Calculated properties

* ordered PtSn0.5Ge0.5O (space group Pc), 2 + 2 superlattice: r2SCAN meta-GGA directionally averaged hole effective mass (harmonic mean) 1.593 m₀
* YGaSi2 (space group P4/mmm): r2SCAN meta-GGA electronic density of states near the Fermi level (within about 0.4 eV) 0.365 states/eV per atom
* ordered BaTa0.5Nb0.5O3 (space group P4/mmm), 1 + 1 superlattice: BEEF-vdW mean atomic volume 14.1 Å³ per atom
* AgLaO3 (space group Ama2): r2SCAN meta-GGA onset energy of strong light absorption (abs. coeff. 10/μm) 1.989 eV, spectral reflectance at 589 nm 31.66 %, refractive index n (λ = 589 nm) 3.390, imaginary part of the refractive index at 589 nm 0.755, refractive index n (λ = 193 nm) 2.074, imaginary part of the refractive index at 193 nm 0.793